DFT results

Formula  Theory  Remark  Result
single Mo adatom on 3% biaxially tensile-strained Cu(100)  transition-state theory on r2SCAN+rVV10  not checked against measurements  single-path hopping rate in the most favorable direction at 25 °C 18000 s⁻¹; single-path hopping rate in the most favorable direction at 100 °C 790000 s⁻¹; single-path hopping rate in the most favorable direction at 250 °C 6e+07 s⁻¹; single-path hopping rate in the most favorable direction at 400 °C 6.6e+08 s⁻¹
a single Ru adatom on one layer of pseudomorphic Mo on Ru(0001)  transition-state theory on r2SCAN+rVV10  not checked against measurements; the added element's arrangement is assumed  single-path hopping rate in the most favorable direction at 25 °C 180000 s⁻¹; single-path hopping rate in the most favorable direction at 100 °C 5e+06 s⁻¹; single-path hopping rate in the most favorable direction at 250 °C 2.2e+08 s⁻¹; single-path hopping rate in the most favorable direction at 400 °C 1.8e+09 s⁻¹
single rhodium adatom on two pseudomorphic layers of Cu on Rh(111)  transition-state theory on r2SCAN+rVV10  not checked against measurements; the program warned about an electronic state; the slab's magnetism may be an artefact; the added element's arrangement is assumed; the prefactor is assumed, and may be tenfold off  single-path hopping rate in the most favorable direction at 25 °C 6.3e+10 s⁻¹; single-path hopping rate in the most favorable direction at 100 °C 2e+11 s⁻¹
single Co adatom on 1 ML pseudomorphic Ti/Ta(110)  transition-state theory on PBEsol  not checked against measurements; functionals disagree on its spin; the added element's arrangement is assumed  single-path hopping rate in the most favorable direction at 25 °C 4e+07 s⁻¹; single-path hopping rate in the most favorable direction at 100 °C 3.4e+08 s⁻¹; single-path hopping rate in the most favorable direction at 250 °C 4e+09 s⁻¹; single-path hopping rate in the most favorable direction at 400 °C 1.5e+10 s⁻¹
single Ru adatom on 1 ML pseudomorphic W/Mo(110)  transition-state theory on PBEsol with r2SCAN+rVV10's prefactor  not checked against measurements; the added element's arrangement is assumed  single-path hopping rate in the most favorable direction at 25 °C 0.0040 s⁻¹; single-path hopping rate in the most favorable direction at 100 °C 3.5 s⁻¹; single-path hopping rate in the most favorable direction at 250 °C 8000 s⁻¹; single-path hopping rate in the most favorable direction at 400 °C 580000 s⁻¹
a single C adatom on Ni(111)  transition-state theory on r2SCAN+rVV10 with RPBE's prefactor  this method missed its lab check on barriers  single-path hopping rate in the most favorable direction at 25 °C 1.3e+07 s⁻¹; single-path hopping rate in the most favorable direction at 100 °C 2.1e+08 s⁻¹; single-path hopping rate in the most favorable direction at 250 °C 4.9e+09 s⁻¹; single-path hopping rate in the most favorable direction at 400 °C 2.9e+10 s⁻¹
H_1 on clean TiN(100)  transition-state theory on RPBE with r2SCAN+rVV10's prefactor  the same calculation in r2SCAN+rVV10 missed its lab check on barriers; the program warned about an electronic state  single-path hopping rate in the most favorable direction at 25 °C 10000 s⁻¹; single-path hopping rate in the most favorable direction at 100 °C 650000 s⁻¹; single-path hopping rate in the most favorable direction at 250 °C 7.7e+07 s⁻¹; single-path hopping rate in the most favorable direction at 400 °C 1.1e+09 s⁻¹
gold adatom on aluminum (111)  transition-state theory on RPBE with r2SCAN+rVV10's prefactor  the same calculation in r2SCAN+rVV10 missed its lab check on barriers  single-path hopping rate in the most favorable direction at 25 °C 1e+10 s⁻¹; single-path hopping rate in the most favorable direction at 100 °C 2.7e+10 s⁻¹
a single Mo adatom on W(100)  transition-state theory on PBEsol with r2SCAN+rVV10's prefactor  the same calculation in r2SCAN+rVV10 missed its lab check on barriers  single-path hopping rate in the most favorable direction at 25 °C 1.6e-19 s⁻¹; single-path hopping rate in the most favorable direction at 100 °C 3.3e-13 s⁻¹; single-path hopping rate in the most favorable direction at 250 °C 5.4e-06 s⁻¹; single-path hopping rate in the most favorable direction at 400 °C 0.054 s⁻¹
iron adatom on silver (111)  transition-state theory on PBEsol with r2SCAN+rVV10's prefactor  the same calculation in r2SCAN+rVV10 missed its lab check on barriers; only a scale, as the barrier is under 3 kT  single-path hopping rate in the most favorable direction at 100 °C 1.7e+11 s⁻¹; single-path hopping rate in the most favorable direction at 250 °C 3.5e+11 s⁻¹; single-path hopping rate in the most favorable direction at 400 °C 5.2e+11 s⁻¹
single Mo adatom on 1.5% biaxially tensile-strained Ti(0001)  transition-state theory on RPBE with PBEsol's prefactor  not checked against measurements; functionals disagree on its spin  single-path hopping rate in the most favorable direction at 25 °C 3.3e+09 s⁻¹; single-path hopping rate in the most favorable direction at 100 °C 1.2e+10 s⁻¹; single-path hopping rate in the most favorable direction at 250 °C 5.1e+10 s⁻¹
tungsten adatom on palladium (111)  transition-state theory on r2SCAN+rVV10 with PBEsol's prefactor  this method missed its lab check on barriers; the slab's magnetism may be an artefact; only a scale, as the barrier is under 3 kT  single-path hopping rate in the most favorable direction at 100 °C 1.7e+11 s⁻¹; single-path hopping rate in the most favorable direction at 250 °C 3.6e+11 s⁻¹; single-path hopping rate in the most favorable direction at 400 °C 5.4e+11 s⁻¹
single Ir adatom on a pseudomorphic Cu monolayer on Ir(111)  transition-state theory on r2SCAN+rVV10  not checked against measurements; the added element's arrangement is assumed  single-path hopping rate in the most favorable direction at 25 °C 7.8e+09 s⁻¹; single-path hopping rate in the most favorable direction at 100 °C 2.4e+10 s⁻¹; single-path hopping rate in the most favorable direction at 250 °C 9e+10 s⁻¹
one adsorbed magnesium atom on the (0001) surface of Mg  transition-state theory on r2SCAN+rVV10  this method missed its lab check on barriers; only a scale, as the barrier is under 3 kT  single-path hopping rate in the most favorable direction at 25 °C 1e+12 s⁻¹; single-path hopping rate in the most favorable direction at 100 °C 1.2e+12 s⁻¹; single-path hopping rate in the most favorable direction at 250 °C 1.4e+12 s⁻¹; single-path hopping rate in the most favorable direction at 400 °C 1.6e+12 s⁻¹
Ir_1 on clean AlN(10-10)  transition-state theory on rev-vdW-DF2 with r2SCAN+rVV10's prefactor  the same calculation in r2SCAN+rVV10 missed its lab check on barriers; assumes that the spin changes freely along the path  single-path hopping rate in the most favorable direction at 25 °C 660000 s⁻¹; single-path hopping rate in the most favorable direction at 100 °C 1.4e+07 s⁻¹; single-path hopping rate in the most favorable direction at 250 °C 4.5e+08 s⁻¹; single-path hopping rate in the most favorable direction at 400 °C 3.1e+09 s⁻¹
isolated Co adatom on Co(0001) biaxially stretched by 3%  transition-state theory on RPBE  not checked against measurements; only a scale, as the barrier is under 3 kT  single-path hopping rate in the most favorable direction at 400 °C 2.5e+11 s⁻¹
individual Al adatom on the (2×1) reconstruction of Si(100) with all dimer atoms singly Cl-terminated  transition-state theory on PBEsol with r2SCAN+rVV10's prefactor  the same calculation in r2SCAN+rVV10 missed its lab check on barriers; a lower site between the capping atoms may have been missed  single-path hopping rate in the most favorable direction at 25 °C 18 s⁻¹; single-path hopping rate in the most favorable direction at 100 °C 2700 s⁻¹; single-path hopping rate in the most favorable direction at 250 °C 800000 s⁻¹; single-path hopping rate in the most favorable direction at 400 °C 1.9e+07 s⁻¹
Cu_1 on clean TaC(100)  transition-state theory on RPBE with r2SCAN+rVV10's prefactor  the same calculation in r2SCAN+rVV10 missed its lab check on barriers; only a scale, as the barrier is under 3 kT  single-path hopping rate in the most favorable direction at 250 °C 1.5e+11 s⁻¹; single-path hopping rate in the most favorable direction at 400 °C 2.5e+11 s⁻¹
Cu_1 on clean GaN(10-10)  transition-state theory on r2SCAN+rVV10  this method missed its lab check on barriers; a lower route may have been missed  single-path hopping rate in the most favorable direction at 25 °C 6.5 s⁻¹; single-path hopping rate in the most favorable direction at 100 °C 1600 s⁻¹; single-path hopping rate in the most favorable direction at 250 °C 890000 s⁻¹; single-path hopping rate in the most favorable direction at 400 °C 2.9e+07 s⁻¹
Cu/c-TaN(100) (single adatom, clean distorted surface)  transition-state theory on rev-vdW-DF2  the same calculation in r2SCAN+rVV10 missed its lab check on barriers; the saddle is unconfirmed; a soft, vacancy-free slab, unlike the real crystal; only a scale, as the barrier is under 3 kT  single-path hopping rate in the most favorable direction at 100 °C 1e+11 s⁻¹; single-path hopping rate in the most favorable direction at 250 °C 2.2e+11 s⁻¹; single-path hopping rate in the most favorable direction at 400 °C 3.3e+11 s⁻¹
a single Cu adatom on monolayer MoSe2  transition-state theory on HSE06//r2SCAN+rVV10 with r2SCAN+rVV10's prefactor  the same calculation in r2SCAN+rVV10 missed its lab check on barriers  single-path hopping rate in the most favorable direction at 25 °C 9.1e+08 s⁻¹; single-path hopping rate in the most favorable direction at 100 °C 5.2e+09 s⁻¹; single-path hopping rate in the most favorable direction at 250 °C 3.8e+10 s⁻¹; single-path hopping rate in the most favorable direction at 400 °C 1.1e+11 s⁻¹